First-principles data

stibnite antimony(III) sulfide, P interstitial (P_i)
functional: r2SCAN+rVV10
P–S nearest-neighbour bond length for charge +5: 1.98 angstrom
P–S nearest-neighbour bond length for charge +3: 2.06 angstrom
P–S nearest-neighbour bond length for charge +1: 2.07 angstrom
P–S nearest-neighbour bond length for charge -1: 2.03 angstrom
P–S nearest-neighbour bond length for charge -3: 2.07 angstrom